When Ag3PSe4 in Pmn21 is calculated with r²SCAN, the elastic constant (C44) is 12.2 GPa, the elastic constant (C55) is 10.8 GPa and the elastic constant (C66) is 9.2 GPa.
When LaMoN3 in No. 161 is calculated with r²SCAN, the elastic constant (C11) is 293 GPa, the elastic constant (C12) is 144 GPa, the elastic constant (C13) is 76.6 GPa, the elastic constant (C33) is 220 GPa, the elastic constant (C44) is 39.2 GPa and the elastic constant (C14) is 35.7 GPa.
When Cu2CdSiTe2Se2 in No. 42 is calculated with r2SCAN+rVV10 and r2SCAN, the elastic constant (C44) is 32.6 GPa, the elastic constant (C55) is 32.7 GPa and the elastic constant (C66) is 15.3 GPa.
When strontium zinc oxide in No. 152 is calculated with r²SCAN, the elastic constant (C11) is 153 GPa, the elastic constant (C12) is 94.4 GPa, the elastic constant (C13) is 74.8 GPa, the elastic constant (C33) is 137 GPa, the elastic constant (C44) is 35.1 GPa and the elastic constant (C14) is 2.6 GPa.
When WTe3O12 in No. 3 is calculated with r²SCAN, the elastic constant (C46) is -9.9 GPa.
We ran r2SCAN+rVV10 and r2SCAN on Mg2CdSe3 in Cc and found that its elastic constant (C11) is 78.5 GPa, its elastic constant (C12) is 40.7 GPa, its elastic constant (C13) is 35.8 GPa, its elastic constant (C22) is 78.7 GPa, its elastic constant (C23) is 35.8 GPa and its elastic constant (C33) is 83.9 GPa.
When ZnGeSe2 in No. 156 is calculated with r2SCAN+rVV10 and r2SCAN, the elastic constant (C11) is 104 GPa, the elastic constant (C12) is 37.7 GPa, the elastic constant (C13) is 31.1 GPa, the elastic constant (C33) is 72.0 GPa, the elastic constant (C44) is 24.8 GPa and the elastic constant (C14) is 11.2 GPa.
We ran r2SCAN+rVV10 and r2SCAN on ordered Cd0.5Zn0.5Te in No. 115 and found that its elastic constant (C11) is 75.7 GPa, its elastic constant (C12) is 25.1 GPa, its elastic constant (C13) is 39.9 GPa, its elastic constant (C33) is 63.9 GPa, its elastic constant (C44) is 24.3 GPa and its elastic constant (C66) is 11.2 GPa.
When Mg2CdO3 in No. 9 is calculated with r²SCAN, the elastic constant (C46) is -21.2 GPa.
When Ca2AlCrO5 in No. 46 is calculated with r2SCAN+U and HSE06, the elastic constant (C44) is 90.2 GPa, the elastic constant (C55) is 72.0 GPa and the elastic constant (C66) is 86.5 GPa.
When BaSn3S4 in No. 6 is calculated with r2SCAN+rVV10 and r2SCAN, the elastic constant (C44) is 25.2 GPa, the elastic constant (C55) is 20.1 GPa, the elastic constant (C66) is 39.1 GPa, the elastic constant (C15) is 3.5 GPa, the elastic constant (C25) is -4.2 GPa and the elastic constant (C35) is 2.9 GPa.
We ran r²SCAN on Cu2HgSiSe4 in Pmn21 and found that its elastic constant (C44) is 21.0 GPa, its elastic constant (C55) is 22.7 GPa and its elastic constant (C66) is 24.1 GPa.
When lithium chromium pyrophosphate in No. 4 is calculated with r2SCAN+U and HSE06, the elastic constant (C46) is -16.5 GPa.
When KLaSiSe4 in No. 4 is calculated with r2SCAN+rVV10 and r2SCAN, the elastic constant (C11) is 53.4 GPa, the elastic constant (C12) is 14.0 GPa, the elastic constant (C13) is 13.9 GPa, the elastic constant (C22) is 50.1 GPa, the elastic constant (C23) is 10.1 GPa and the elastic constant (C33) is 36.5 GPa.
When SrCaMgSi2O7 in No. 4 is calculated with r²SCAN, the elastic constant (C11) is 149 GPa, the elastic constant (C12) is 51.5 GPa, the elastic constant (C13) is 58.2 GPa, the elastic constant (C22) is 156 GPa, the elastic constant (C23) is 77.8 GPa and the elastic constant (C33) is 166 GPa.
When CsNa2Be6(BO3)5 in No. 5 is calculated with r²SCAN, the elastic constant (C46) is 26.2 GPa.